crystal; space group; case; method; remark; result; lab value
gaseous c-C2H4O; -; name: ethylene oxide; binary-encounter-Bethe (BEB) theory on G0W0 levels//ωB97X-D3(BJ); not checked against measurements; "ionization rate constant K_iz for Maxwellian electrons at T_e = 2 eV 8.6e-17 m³/s; ionization rate constant K_iz for Maxwellian electrons at T_e = 3 eV 8.7e-16 m³/s; ionization rate constant K_iz for Maxwellian electrons at T_e = 5 eV 6.7e-15 m³/s; ionization rate constant K_iz for Maxwellian electrons at T_e = 10 eV 4e-14 m³/s"; -
substitutional Sb on the Ni site in amorphous Ni₅₅W₄₅; -; averaged over the different sites; RPBE on r2SCAN geometries; "not checked against measurements; a learned potential made the glass"; substitutional formation energy referenced to bulk Sb and bulk Ni 1.00 eV; -
gaseous Hf(NMe2)3(OSiH3); -; name: tris(dimethylamido)(siloxo)hafnium; G0W0@ωB97X-D3(BJ)//ωB97X-D3(BJ); not checked against measurements; "binding energy of occupied level 13, counted from the highest, with levels of like energy grouped 22.8 eV; binding energy of occupied level 14, counted from the highest, with levels of like energy grouped 27.0 eV; binding energy of occupied level 15, counted from the highest, with levels of like energy grouped 28.8 eV"; -
zinc blende ZnS; F4̄3m; nickel-on-zinc substitution, net magnetization 2 μB (q = 0), 1 μB (q = -1); HISS; this method missed its lab check; "(-/0) thermodynamic transition level above the valence band edge 2.57 eV; (-/0) thermodynamic transition level below the conduction band edge 1.36 eV"; ZnS (phase not stated): defect level above the valence band = 2.48 eV (for Ni, single acceptor (0/-)), defect level above the valence band = 2.46 eV (for Ni, acceptor (-/0), substitutional on cation site)
S-for-Si substitution at the Si-terminated NiSi₂(111)/Ta-terminated TaN(0001) (WC-type) CSL interface; -; areal solute density 1/0.88 nm⁻², commensurate 7:12 surface cells, θ = 10.9°, ε(TaN) = -1%, -1%; RPBE; "the same calculation in r2SCAN missed its lab check; an idealized interface, with no sites tried inside the TaN; the conductor would break within itself first"; Rice-Wang change in work of separation per solute atom, solute on the TaN fracture surface (negative if embrittling) -3.19 eV; -
hydroxylated m-HfO₂(001) surface with 7.6 nm⁻² of bridging OH; -; "reaction O-H* + (O)2Zr(C5H5)(NMe2)* → (O)3Zr(C5H5)* + HNMe2 (later ligand exchange; following O-H* + ZrCp(NMe2)3 → O-Zr(C5H5)(NMe2)2* + HNMe2 and then O-H* + O-Zr(C5H5)(NMe2)2* → (O)2Zr(C5H5)(NMe2)* + HNMe2; the grafted Zr is bonded to three O of the surface), in-plane supercell area of 1.06 nm²"; RPBE//r2SCAN+rVV10; not checked against measurements; "ΔE_rxn (to separated products) 0.39 eV; ΔE_rxn to the separated products at the best site found -1.08 eV; reaction energy with the products still adsorbed 0.08 eV; desorption energy E_des of the gaseous product 0.31 eV"; -
initially bare InP(110), after adsorbing 2.7 Br per nm²; -; 1.47 nm² cell; rev-vdW-DF2//r2SCAN+rVV10; "a rebuilt layer, which a real surface needn't reach; r2SCAN+rVV10 missed its lab check on level shifts"; shift of the vacuum level from the unmodified surface, relative to the potential deep in the slab 0.85 eV; -
the gas-phase abstraction Rh(EtCp)(CO)2 + NH2 → Rh(cyclo[C(CHCH3)CHCHCHCH])(CO)2 + NH3; -; -; ωB97M-V//ωB97X-D3(BJ); this method missed its lab check on activation energies; enthalpy of activation at 298 K (doublet pathway, from separated reactants) 21.9 kJ mol⁻¹; -